Simulation summary

| Compound | Functional | Result |
|---|---|---|
| ZrRu on top of AlN(0001) | DFT (r2SCAN) | interface energy 2.52 J/m² |
| TiN on InGaP2(110) | DFT (r2SCAN) | interface energy 1.60 J/m² |
| gold–cobalt interface | DFT (r2SCAN) | interface energy 0.851 J/m²; work of separation 2.425 J/m² |
| La on top of AlGaN₂(101̄0) | DFT (r2SCAN) | interface energy -0.80 J/m² |
| YGa₂ on top of Ge(111) | DFT (r2SCAN) | interface energy 0.08 J/m² |
| Nb₃Ir on top of Si(111) | DFT (r2SCAN) | interface energy 0.17 J/m² |
| V₃B₂ on top of AlGaAs₂(001) | DFT (r2SCAN) | interface energy 1.21 J/m² |
| Zr3Au on O-terminated diamond(111) | DFT (r2SCAN) | interface energy -5.39 J/m² |
| Hf₂Pd on top of 4H-SiC(0001̄) | DFT (r2SCAN) | interface energy 1.20 J/m² |
| V₃Si on top of GaSb(001) | DFT (r2SCAN) | interface energy 1.33 J/m² |
| TiN on top of InP(001) | DFT (r2SCAN) | interface energy 1.42 J/m² |
| ZrSi2 on Si(001) | DFT (r2SCAN) | interface energy 0.97 J/m² |
| Y₃Si₅ on top of Ga₂AsP(001) | DFT (r2SCAN) | interface energy -0.15 J/m² |
| RuZn₃ on top of CdZnTe₂(001) | DFT (r2SCAN) | interface energy 0.84 J/m² |
| Ho on α-Ga2O3(11-20) | DFT (r2SCAN) | interface energy -8.70 J/m² |
| V₃Pd on top of GaP(110) | DFT (r2SCAN) | interface energy 0.48 J/m² |